First-principles data

We ran r2SCAN meta-GGA on tetragonal Ta₂VW₅ (space group I4/mmm, no. 139) and found that its plasma frequency is 7.13 eV, its rms Fermi velocity is 8.43 ×10⁵ m/s, its resistivity times mean free path is 8.54 ×10⁻¹⁶ Ω m², its lowest plasma frequency is 7.11 eV, its highest plasma frequency is 7.17 eV and its resistivity times mean free path along best axis is 8.49 ×10⁻¹⁶ Ω m².